r²SCAN gives In3Ni2RuMg3 in P-62m a formation energy of -0.04 eV per atom.

LDA+SOC predicts that Zr2V3Al in R-3m (remark: doubtful: it includes the strain energy of another functional's geometry) has a formation energy of -0.09 eV per atom.

SevenNet-l3i5 (machine-learned potential) gives Cs2SbOF5 in I4mm a formation energy of -2.50 eV per atom.

AM05 gives MgZn3S3Se in R3m a formation energy of -0.86 eV per atom.

r2SCAN+D3(BJ) gives CsKOsO4 in I-4 a formation energy of -1.49 eV per atom.

GGA-PBEsol predicts that NiV3Ti2 in R-3m has a formation energy of -0.15 eV per atom.

r²SCAN gives Zn2CuNiAu2Ti2 in P-4m2 a formation energy of -0.30 eV per atom.

Experiment gives LiNO2 (phase not stated) a formation enthalpy of -372.4 kJ/mol, or -0.9649 eV/atom (298 K). AM05 gives LiNO2 in Imm2 a formation energy of -1.11 eV per atom.

GGA-PBEsol predicts that SnAgF3 in P1 has a formation energy of -1.74 eV per atom.

HSE gives SnInAu in R-3m a formation energy of -0.18 eV per atom.

PET-OMat-S (machine-learned potential) predicts that SnCd4S4Te in R3m has a formation energy of -0.42 eV per atom.

HSE gives SnCd2LaGe in I4mm a formation energy of -0.42 eV per atom.

LDA predicts that trigonal potassium hexahydridosilicate has a formation energy of -0.30 eV per atom.

r²SCAN gives Ge2Sn3 in Imma a formation energy of 0.06 eV per atom.

GGA-PBEsol gives RuPdP in F-43m a formation energy of -0.52 eV per atom.

MACE-MPA-0 (machine-learned potential) gives SnInZn6 in P-6m2 a formation energy of 0.11 eV per atom.

r²SCAN predicts that ScTiAu2 in P4/mmm has a formation energy of -0.62 eV per atom.

MS-B86bl predicts that BiRh2Fe2Ba2As3 in C2 has a formation energy of -0.52 eV per atom.

r²SCAN gives PoAlGaS4 in I-4 a formation energy of -0.78 eV per atom.

rev-vdW-DF2 predicts that Sn3Ge3Pb2 in R3m has a formation energy of 0.15 eV per atom.

MS1 predicts that PtNi8La2Si in Immm (remark: doubtful: it includes the strain energy of another functional's geometry) has a formation energy of -0.43 eV per atom.

r²SCAN gives MgBeSi2As4 in I-4 a formation energy of -0.32 eV per atom.

r²SCAN gives W2SrBaO8 in I-4m2 a formation energy of -2.83 eV per atom.

r2SCAN+D3(BJ) predicts that AgCs3Br4 in Pm-3m (remark: doubtful: it includes the strain energy of another functional's geometry) has a formation energy of -1.60 eV per atom.

r²SCAN gives Cd5SrSe6 in C2/m a formation energy of -0.93 eV per atom.

rVV10 predicts that Pt4La4I3Br in Cm has a formation energy of -1.52 eV per atom.

GGA-PBEsol predicts that HfTeF2 in R3m has a formation energy of -2.43 eV per atom.

HSE predicts that Ba2PbSrO4 in P4/mmm has a formation energy of -2.16 eV per atom.

r²SCAN predicts that ZnBeTe2 in Cm has a formation energy of -0.50 eV per atom.

LDA gives Ba2N2F in C2/c (remark: doubtful: it includes the strain energy of another functional's geometry) a formation energy of -1.86 eV per atom.

HSE gives ZnMg5 in P-62m (remark: doubtful: it includes the strain energy of another functional's geometry) a formation energy of 0.00 eV per atom.

SCAN predicts that BaMgAl2Si in Imm2 (remark: doubtful: it includes the strain energy of another functional's geometry) has a formation energy of -0.29 eV per atom.